First-principles data

At the r2SCAN+rVV10 level, P-3m1 Ag2F(10-10) on F-43m AlAs(110) shows a shortest distance across of 1.75 Å and an interface dipole of -0.299 eV. At the PBEsol level, FeMoP (space group Pnma) shows an energy of formation of -0.72 eV/atom. According to r2SCAN+rVV10, CeO2(111) on CaMg2As2(0001) has a work of separation of 0.860 J/m², a shortest distance across of 2.03 Å and an interface dipole of 0.606 eV. According to r2SCAN+rVV10, NiB(111) on AlGaN2(010) [wurtzite (10-10)], fit 3 (remark: this method failed a lab check: work of separation) has a work of separation of 2.36 J/m². According to r2SCAN+rVV10 with HSE06 band edges, a film of Sr2Nb2O7(010) on SrY2O4(001) has a valence offset (film less substrate) of -1.19 eV and a conduction offset (film less substrate) of -2.44 eV. At the r2SCAN+rVV10 with HSE06 band edges level, a film of ZnSe(110) on ScF3(110) shows a valence offset (film less substrate) of 5.08 eV and a conduction offset (film less substrate) of -1.37 eV. At the r²SCAN level, the (10-17) Ca3Lu4O9 surface (space group R32) shows a surface energy of 1.22 J/m2. At the r2SCAN+rVV10 with HSE06 band edges level, Mg(0001) on BeO(10−10) (wurtzite structure) shows an electron barrier of 4.38 eV.